Simulation summary

Crystal	Symmetry	System	observed	Method	Remark	Static εr
ordered Sc0.5In0.5N	P4/mmm	-	-	PBE	doubtful	76.3
ordered Sn0.25Si0.75C	P-43m	-1.6% uniaxial strain parallel to [111]	-	LDA	-	11.4
Al3P2As	P3m1	+0.5% uniaxial strain along [0001]	-	PBEsol	-	10.9
SnGeSiN4	Cm	-	-	PBEsol	doubtful	17.1
ordered Mg0.5Zn0.5O	R-3m	-	-	PBEsol	-	16.2
ZrSiC2	P3m1	+1% uniaxial strain parallel to [1-100]	-	PBE	doubtful	22.6
wurtzite gallium nitride	P6_3mc	-	static permittivity 9 (300 K)	LDA	-	9.9
SrCl2	Pnnm	-	SrCl2 (Fm-3m): static permittivity 9.19 (298 K)	PBEsol	-	7.2
CdSc2S4 thiospinel	-	-	-	PBEsol	doubtful	16.6
Mg2CdZnO4	Pm	ε_biax = -1% in the (001) plane	-	PBEsol	doubtful	8.1
Li2CdSnS4	Pmn2_1	ε_biax = +3.6% in the (001) plane	-	r²SCAN	-	8.0
Ba2CaTeO6	Fm-3m	at 12 GPa	-	PBEsol	-	14.0
4H-silicon carbide	P6_3mc	ε_biax = +2% in the (11-20) plane	unstrained SiC (4H, P63mc): static permittivity 9.7 (300 K)	PBEsol	-	10.8
rock salt calcium selenide	Fm-3m	+2.4% strain along [111], no Poisson relaxation	unstrained CaSe (Fm-3m): static permittivity 7.8	PBEsol	-	12.5
RbAu3Se2	P-3m1	+3.6% biaxial strain in the (0001) plane	-	PBEsol	-	11.4
CdZnS2	P-4m2	at 4.5 GPa	-	PBEsol	-	8.9